| compound | symmetry | case | functional | result |
|---|---|---|---|---|
| LaZn3Al | I4mm | -0.8% uniaxial strain along [110] | PET-OMat-S (machine-learned potential) | energy relative to the unstrained cell 0.287 meV/atom; uniaxial stress, positive in tension -0.589 GPa |
| Pr2Zr2O5S2 | I4/mmm | - | MACE-MPA-0 (machine-learned potential) | bulk modulus 121 GPa |